[OFR2] CuAgHgSiTe4 (I-4): excess enthalpy over a mechanical mixture of I-42m Cu2HgSiTe4 and I-42m Ag2HgSiTe4 = -0.712 meV per atom